DFT results

compound	system	method	remark	result
aqueous reaction Si(NH2)F2-N(SiH3)2 + HF + HCl (Si–N cleavage, silicon nitride cluster model)	1 M pre-complexed etchant, +3 explicit H2O, associative route	LC-ωPBE-D3(BJ)/SMD//B3LYP-D4	this method missed its lab check; a structure keeps a stray imaginary mode	G(TS5, Si–N cleavage) − G(separated reactants) at 25 °C -51.9 kJ mol⁻¹
the aqueous cleavage of the Si-N bond of SiF2-NH in the ring SiF2NH(SiH2NH)3 (a cluster model of silicon nitride) by water (helped by H3PO4)	3 further explicit waters, etchant at 1 mol/L, associative path	LC-ωPBE-D3(BJ)/SMD//B3LYP-D4	this method missed its lab check; in ωB97M-V/SMD it lies below a neighboring minimum, so is no barrier from that side	ΔG‡ of TS5 measured from the separated reactants (2 H transfers, 25 °C) -29.7 kJ mol⁻¹; Gibbs energy of the sixth transition state relative to the separated reactants (3 H transfers, 25 °C) -1.3 kJ/mol
HCl-mediated splitting of the Ge–O bond in the GeF3-OSi(OH)3 cluster model of germanium silicate in aqueous media	1 M pre-complexed etchant, +3 explicit H2O, associative route	ωB97M-V/C-PCM//B3LYP-D4	this method missed its lab check	G(TS5, Ge–O cleavage) − G(separated reactants) at 25 °C -7.7 kJ mol⁻¹; Gibbs free energy change from the separated reactants to the product complex at 25 °C -40.7 kJ mol⁻¹
aqueous cleavage of the Si-O bond of SiF3-OAl(OH)3⁻ (a cluster model of a silicate of Al) by water	3 additional explicit water molecules, pure water, associative mechanism	LC-ωPBE-D3(BJ)/SMD//B3LYP-D4	this method missed its lab check; in ωB97M-V/SMD it lies below a neighboring minimum, so is no barrier from that side; includes the metal's uptake of water; the metal may hold too few waters; forms with a further bridge, which can be much lower, were left out	Gibbs energy change from the isolated reactants to the fifth transition state (H transfer) at 25 °C 25.3 kJ mol⁻¹